We ran DFT-r2SCAN on β-calcium tetraborate and found that its bulk modulus B0 is 144 GPa.

When PbFe4V2O12 (space group R3m) is calculated with r²SCAN+U, the ρ is 4.96 g/cm³ and the decomposition energy ΔEd (compound minus competing phases) is 53 meV/atom.

We ran DFT-r2SCAN on MnIrGa (space group I-4m2) and found that its volume is 16.9 Å^3/atom.

When Sr2MnOS3 (space group P21) is calculated with DFT-r2SCAN, the largest atomic magnetic moment is 4.07 μ_B, the saturation magnetisation μ_0M_s is 0.00 T and the energy change from FM to the most stable non-FM ordering is -69 meV per magnetic atom.

When MgHfIrAl (space group F-43m) is calculated with DFT-HSE06, the calculated direct band gap is 1.95 eV and the calculated fundamental gap including spin–orbit effects is 1.53 eV.

When W2Re3C (space group P-6m2) is calculated with DFT-r2SCAN, the magnetization M is 0.00 μ_B/atom.

When Hg9(AsO4)4 (space group R3c) is calculated with r²SCAN+rVV10, the volume is 14.8 Å^3/atom.

When Sr2ZnSiS5 (space group Pbca) is calculated with r²SCAN+rVV10, the E_f is -1.62 eV atom⁻¹.

When rock salt thorium monocarbide (space group Fm-3m) is calculated with DFT-r2SCAN, the magnetization M is 0.00 μ_B/atom.

As measured, LaAlO3 (perovskite, R-3c) has a band gap of 5.6 eV. As measured, LaAlO3 (pseudocubic perovskite, R-3c) has a density of 6.51 g/cm³ (single crystal, 298 K). When lanthanum aluminate (LaAlO3) (space group P-1) is calculated with r²SCANh, the calculated direct band gap is 5.06 eV, the ρ is 5.27 g/cm³ and the decomposition energy ΔEd (compound minus competing phases) is 207 meV/atom.

We ran r²SCAN+rVV10 on MgHfPt2Sb2 (space group P-4m2) and found that its volume is 21.0 Å^3/atom.

When YMo16O44 (space group P1) is calculated with r²SCAN+U, the calculated direct band gap is 0.95 eV.

We ran DFT-r2SCAN on Zr3MoN6 (space group Cmcm) and found that its magnetization M is 0.00 μ_B/atom.

When Hf3Si5 (space group I41/amd) is calculated with DFT-r2SCAN, the ρ is 8.57 g/cm³, the decomposition energy ΔEd (compound minus competing phases) is 8 meV/atom, the energy of cohesion is 5.94 eV atom⁻¹ and the total DOS at the Fermi energy is 0.25 per eV per atom.

We ran DFT-r2SCAN on Cu2ScAlO4 (space group P21/m) and found that its ρ is 4.84 g/cm³, its decomposition energy ΔEd (compound minus competing phases) is 42 meV/atom and its energy of cohesion is 5.75 eV atom⁻¹.

When ReBe2 (space group P6/mmm) is calculated with DFT-r2SCAN, the E_f is -0.16 eV atom⁻¹.

We ran DFT-r2SCAN on Nb2Te5 (space group P21/m) and found that its ρ is 6.72 g/cm³, its decomposition energy ΔEd (compound minus competing phases) is 14 meV/atom, its energy of cohesion is 3.93 eV atom⁻¹ and its total DOS at the Fermi energy is 0.14 per eV per atom.

We ran DFT-r2SCAN on the (101) face of ZnGe2(NH3)2(CH3)2SeS3 (space group P1) (remark: may be polar) and found that its surface formation energy is 0.19 J/m².

We ran DFT-HSE06 on Mo5O14Cl2 (space group Cm) and found that its calculated direct band gap is 2.82 eV.

We ran DFT-r2SCAN on NbRuSb half-Heusler and found that its ρ is 8.96 g/cm³ and its energy of cohesion is 5.62 eV atom⁻¹.

When Na3Li2Fe3Zr4O15 (space group P-62m) is calculated with DFT-HSE06, the calculated direct band gap is 3.32 eV.

We ran DFT-r2SCAN on Zr4TaW2Tc3C5 (space group P4/mmm) and found that its volume is 13.4 Å^3/atom.

When ScVCoB6 (space group Pbam) is calculated with DFT-r2SCAN, the magnetization M is 0.00 μ_B/atom.

When ScVN2 (space group I41/amd) is calculated with DFT-PBEsol, the calculated bandgap is 0.00 eV.